First-principles data

When the Rh–Cs pair (neutral atoms, isolated) (lowest of the calculated electronic states) is calculated with scalar-relativistic r2SCAN, the energy of the highest occupied orbital at an internuclear distance of 0.8 Å is -2.54 eV, the energy of the highest occupied orbital at an internuclear distance of 0.9 Å is -2.01 eV, the energy of the highest occupied orbital at an internuclear distance of 1 Å is -3.48 eV, the energy of the highest occupied orbital at an internuclear distance of 1.1 Å is -4.54 eV, the energy of the highest occupied orbital at an internuclear distance of 1.2 Å is -5.65 eV and the energy of the highest occupied orbital at an internuclear distance of 1.3 Å is -6.24 eV.
When the Li–Re pair (neutral atoms, isolated) (lowest of the calculated electronic states) is calculated with scalar-relativistic r2SCAN, the energy of the highest occupied orbital at an internuclear distance of 0.125 Å is -5.69 eV, the energy of the highest occupied orbital at an internuclear distance of 0.15 Å is -5.49 eV, the energy of the highest occupied orbital at an internuclear distance of 0.2 Å is -5.19 eV, the energy of the highest occupied orbital at an internuclear distance of 0.25 Å is -4.97 eV, the energy of the highest occupied orbital at an internuclear distance of 0.3 Å is -6.20 eV and the energy of the highest occupied orbital at an internuclear distance of 0.35 Å is -6.29 eV.
When the Cr–Xe pair (neutral atoms, isolated) (lowest of the calculated electronic states) is calculated with scalar-relativistic r2SCAN, the energy of the highest occupied orbital at an internuclear distance of 1.3 Å is -3.73 eV, the energy of the highest occupied orbital at an internuclear distance of 1.4 Å is -3.97 eV, the energy of the highest occupied orbital at an internuclear distance of 1.5 Å is -3.79 eV, the energy of the highest occupied orbital at an internuclear distance of 1.6 Å is -3.56 eV, the energy of the highest occupied orbital at an internuclear distance of 1.8 Å is -3.27 eV and the energy of the highest occupied orbital at an internuclear distance of 2 Å is -3.00 eV.
When the F–La pair (neutral atoms, isolated) (lowest of the calculated electronic states) is calculated with scalar-relativistic r2SCAN, the energy of the highest occupied orbital at an internuclear distance of 0.2 Å is -3.17 eV, the energy of the highest occupied orbital at an internuclear distance of 0.25 Å is -3.49 eV, the energy of the highest occupied orbital at an internuclear distance of 0.3 Å is -2.90 eV, the energy of the highest occupied orbital at an internuclear distance of 0.4 Å is -2.40 eV, the energy of the highest occupied orbital at an internuclear distance of 0.45 Å is -3.22 eV and the energy of the highest occupied orbital at an internuclear distance of 0.5 Å is -3.00 eV.
When the Na–Ga pair (neutral atoms, isolated) (lowest of the calculated electronic states) is calculated with scalar-relativistic r2SCAN, the energy of the highest occupied orbital at an internuclear distance of 0.45 Å is -5.22 eV, the energy of the highest occupied orbital at an internuclear distance of 0.5 Å is -4.44 eV, the energy of the highest occupied orbital at an internuclear distance of 0.6 Å is -4.76 eV, the energy of the highest occupied orbital at an internuclear distance of 0.7 Å is -4.42 eV, the energy of the highest occupied orbital at an internuclear distance of 0.8 Å is -4.86 eV and the energy of the highest occupied orbital at an internuclear distance of 0.9 Å is -4.41 eV.
We ran scalar-relativistic r2SCAN on an isolated pair of neutral Ne and Ga atoms (lowest electronic state found) and found that its energy of the highest occupied orbital at an internuclear distance of 1 Å is -2.95 eV, its energy of the highest occupied orbital at an internuclear distance of 1.1 Å is -2.87 eV, its energy of the highest occupied orbital at an internuclear distance of 1.2 Å is -2.83 eV, its energy of the highest occupied orbital at an internuclear distance of 1.3 Å is -2.82 eV, its energy of the highest occupied orbital at an internuclear distance of 1.4 Å is -2.83 eV and its energy of the highest occupied orbital at an internuclear distance of 1.5 Å is -2.84 eV.
When an isolated pair of neutral Mg and Cd atoms (lowest electronic state found) is calculated with scalar-relativistic r2SCAN, the energy of the highest occupied orbital at an internuclear distance of 3 Å is -4.34 eV.
We ran scalar-relativistic r2SCAN on the K–Zr pair (neutral atoms, isolated) (lowest of the calculated electronic states) and found that its energy of the highest occupied orbital at an internuclear distance of 2 Å is -3.01 eV, its energy of the highest occupied orbital at an internuclear distance of 2.2 Å is -3.00 eV, its energy of the highest occupied orbital at an internuclear distance of 2.4 Å is -2.98 eV, its energy of the highest occupied orbital at an internuclear distance of 2.6 Å is -2.96 eV and its energy of the highest occupied orbital at an internuclear distance of 2.8 Å is -2.87 eV.
We ran scalar-relativistic r2SCAN on the H–I pair (neutral atoms, isolated) (lowest of the calculated electronic states) and found that its energy of the highest occupied orbital at an internuclear distance of 1.2 Å is -7.22 eV and its energy of the highest occupied orbital at an internuclear distance of 1.3 Å is -7.18 eV.
We ran scalar-relativistic r2SCAN on the H–Ge pair (neutral atoms, isolated) (lowest of the calculated electronic states) and found that its energy of the highest occupied orbital at an internuclear distance of 0.25 Å is -6.02 eV, its energy of the highest occupied orbital at an internuclear distance of 0.3 Å is -6.01 eV, its energy of the highest occupied orbital at an internuclear distance of 0.35 Å is -5.98 eV, its energy of the highest occupied orbital at an internuclear distance of 0.4 Å is -5.94 eV, its energy of the highest occupied orbital at an internuclear distance of 0.45 Å is -5.88 eV and its energy of the highest occupied orbital at an internuclear distance of 0.5 Å is -5.80 eV.
We ran scalar-relativistic r2SCAN on the Kr–Ag pair (neutral atoms, isolated) (lowest of the calculated electronic states) and found that its energy of the highest occupied orbital at an internuclear distance of 2.2 Å is -3.93 eV, its energy of the highest occupied orbital at an internuclear distance of 2.4 Å is -4.10 eV, its energy of the highest occupied orbital at an internuclear distance of 2.6 Å is -4.28 eV, its energy of the highest occupied orbital at an internuclear distance of 2.8 Å is -4.44 eV and its energy of the highest occupied orbital at an internuclear distance of 3 Å is -4.58 eV.
When an isolated pair of neutral Ne and Br atoms (lowest electronic state found) is calculated with scalar-relativistic r2SCAN, the energy of the highest occupied orbital at an internuclear distance of 0.45 Å is -4.42 eV, the energy of the highest occupied orbital at an internuclear distance of 0.5 Å is -5.05 eV, the energy of the highest occupied orbital at an internuclear distance of 0.6 Å is -4.38 eV, the energy of the highest occupied orbital at an internuclear distance of 0.7 Å is -3.91 eV, the energy of the highest occupied orbital at an internuclear distance of 0.8 Å is -3.71 eV and the energy of the highest occupied orbital at an internuclear distance of 0.9 Å is -3.56 eV.